Task: estimate the r2SCAN on r2SCAN+rVV10 geometries result for a surface O atom (bonded to 3 Ru, and to Al of the adsorbate; 0.1 Å above the adsorbate-free surface's top heavy atom) beside intact adsorbed AlMe2(OiPr) on Ru(0001), with a quarter layer of O in hcp hollows (2×2) (coverage 0.99 per nm²).
Answer: ground-state QTAIM charge of O -1.17 e and Bader charge on core-ionised O, counting the hole's positive charge -0.81 e

Task: estimate the r²SCAN result for Sr on Hf's site in monoclinic HfO2 (P21/c) (charge -2, atom: O with 2 Hf at 1.95 to 2.04 Å and 1 Sr at 2.29 Å, 2.3 Å from the defect).
Answer: O Bader charge q (ground state) -1.28 e and Bader charge difference Δq of O (defective minus pristine crystal) 0.01 e

Q: What does r²SCAN give for a vacancy of O next to a vacancy of Si in α-quartz SiO2 (P3221) (charge -2, atom: O with 1 Si at 1.54 Å, 1.8 Å from the defect)?
A: The O Bader charge q (ground state) is -1.55 e and the Bader charge difference Δq of O (defective minus pristine crystal) is 0.07 e.

Q: What does r2SCAN on r2SCAN+rVV10 geometries give for a surface O atom (bonded to Ga and In, and to C of the adsorbate; 2.6 Å below the adsorbate-free surface's top heavy atom) beside intact adsorbed CO on amorphous InGaZnO4 surface at a coverage of 6.9 OH per nm² (coverage 0.86 per nm²) (remark: one small patch, and a learned potential made the glass; the surface is metastable, as it has a lower form; at best metastable, as a reacted form is lower; a bond of the surface opens)?
A: The ground-state QTAIM charge of O is -1.26 e and the Bader charge on core-ionised O, counting the hole's positive charge is -0.76 e.